Crystal; System; Method; Result
tetragonal ZrO2 (P42/nmc); clamped to the polar phase's (111) plane at +1% biaxial strain, in its own lowest orientation; r2SCAN+rVV10; "mean Born effective charge of Zr 5.43 e; mean Born effective charge of O -2.71 e"
polar orthorhombic (space group No. 29) HfO2 with Zr on 25% of cation sites, the dopants arranged to fill adjacent cation planes normal to c in turn; stress-free, Hf24Zr8O64 cell; r2SCAN+rVV10; "mean Born effective charge of Zr 5.31 e; mean Born effective charge of Hf 5.23 e; mean Born effective charge of O -2.62 e"
t-phase (P42/nmc) ZrO2 with an uncompensated O-vacancy concentration of 1.56% of O sites; clamped to the polar phase's (001) plane at 0% biaxial strain, in its own lowest orientation, Zr32O63 cell; r2SCAN+rVV10; "mean Born effective charge of Zr 5.39 e; mean Born effective charge of O -2.74 e"
tetragonal (P42/nmc) ZrO2 with N on 1.56% of the anion sites and F on 1.56% of the anion sites; stress-free, Zr32O62NF cell; r2SCAN+rVV10; "mean Born effective charge of Zr 5.43 e; mean Born effective charge of O -2.72 e; mean Born effective charge of N -3.34 e; mean Born effective charge of F -1.69 e"